Crystal & Case & Method & Remark & Result \\
\hline
aqueous-phase reaction of SiH$_3$–NHSiH$_3$ (hydrogen-rich nitride or polysilazane cluster model) with HF plus H$_3$O⁺ that breaks the Si–N bond & associative route in 1 M pre-associated etchant with 3 extra explicit solvent waters, an alternative to the lowest-lying route located & DLPNO-CCSD(T)/CBS//B3LYP-D4 plus ωB97M-V/SMD solvation & this method missed its lab check; rough, as a constrained structure stands in for a saddle; ωB97M-V's Si-N barriers are far below those from measured etch rates & Gibbs free energy barrier at 25 °C (largest rise from the reactants or any preceding minimum) 22.9 kJ/mol \\
NH$_3$-assisted Si(NHSiH$_3$)$_2$(OH)-NHSiH$_3$ + H2O reaction (aqueous Si–N cleavage, silicon nitride cluster model) & associative attack at 1 molar etchant, with 3 more water molecules included explicitly & ωB97M-V/C-PCM//B3LYP-D4 & this method missed its lab check; ωB97M-V's Si-N barriers are far below those from measured etch rates & Gibbs free energy barrier at 25 °C (largest rise from the reactants or any preceding minimum) 80.2 kJ/mol; log10 of the pseudo-first-order Eyring rate constant per bond in s⁻¹ at 25 °C and 1 mol/L etchant -1.3 \\